Crystal & Space group & Case & Theory & Distance from the Gd atom to its nearest neighbour, P (charge 0) [Å] & Displacement of the Gd atom from the lattice site (charge 0) [Å] \\
\hline
ordered In0.25Al0.75P & P-43m & gadolinium dopant on an aluminum site (Gd_Al), alloy with ordered site occupancies & DD-RSH-CAM & 2.70 & 0.03 \\